Formula; Symmetry; Functional; Remark; Calculated smallest direct band-gap energy Eg,dir [eV]
ErPO4; I41/amd; PBE0; 4f levels left out; 8.84